Computed values

Calculations on RhBiS [P213] with PBE0 yield a computed band gap of 1.60 eV. With HSE, we obtain for YHfSb [P4/nmm] a computed band gap of 0.00 eV. With vdW-DF-C09, we obtain for LaY2B6 [R-3m] a computed band gap of 0.00 eV. With HISS, we obtain for a 2D sheet of CaS2O6 [R3] (1L) a computed band gap of 8.23 eV. With r²SCAN, we obtain for a (010)-oriented slab of Sc6SiSe5 (~12 Å thick ({110} of the parent cubic lattice), outermost Sc replaced by Al) a computed band gap of 0.00 eV. With r²SCAN, we obtain for Pt8Ga (100) [I4/mmm] (8.3 Å thick film) a computed band gap of 0.00 eV. Calculations on Mn2IrN (11-20) [P-6m2] (4.0 Å thick film) with HSE yield a computed band gap of 0.00 eV. With HSE03, we obtain for TaRh2Al (110) [P4/mmm] (8.1 Å thick film) a computed band gap of 0.00 eV. Calculations on a sheet of PdTeO3 [P21/m] (2 layers) with HSE yield a computed band gap of 2.46 eV. With HSE, we obtain for SrMg2Ag2Sn2 (10-10) [R-3m] (6.8 Å thick film) a computed band gap of 0.00 eV. With HSE, we obtain for ordered Hg0.4Zn0.6S (100) [Imm2] (7.8 Å thick film) a computed band gap of 2.53 eV. Calculations on the (100) surface of YZrAs [P4/nmm] (10.2 Å film) with MS0 yield a computed band gap of 0.00 eV.